DFT results

At the PBEsol level, LiNaBi2S4 (P2/m) shows an elastic Debye temperature of 262.0 K. According to HSE06, NaAlSe2 (I-42d) (uniaxial [110] strain of +1.6%) has a mean transverse strain of -0.848 %.